## AlPt₂Fe₃ (Cmmm)
r2SCAN+rVV10 results
V/N: 13.4 Å³ per atom

## AlRhY₂ (Fm-3m)
PBEsol results
enthalpy of formation: -0.54 eV per atom

## AuCsIBr₂ (I4/mmm)
r2SCAN+rVV10, averaged at 300 K results
mean hole effective mass mh*: 0.22 m_e

## Be₂Ni₅H₂ (P4/mmm)
r²SCAN results
remark: the magnetic order is undecided
largest atom-resolved magnetic moment: 0.49 Bohr magnetons
magnetization: 0.04 T
absolute value of the spin polarization at EF: 20 %
FM stabilisation energy against the most favourable competing order: 1 meV per magnetic atom

## Be7NbO9F (P21), no spin
r²SCAN results
calculated energy band gap: 2.64 eV

## Cu₆Li₃Cl₅ (P4/mmm)
r²SCAN results
energy width of the hyperbolic regime: 0.81 eV
CIELAB chroma C*ab: 14
CIE L*: 57
a* value: 1
b*: 14
lowest principal plasma energy: 0.02 eV

## Bi₂AgAc (P4/nmm)
r2SCAN+rVV10 results
magnetization M: 0.00 μ_B/atom

## AgCs₂GeBr₄Cl₂ (I4/mmm)
anisotropic Eliashberg theory in PBEsol results
superconducting transition temperature from anisotropic Eliashberg theory: 2.5 K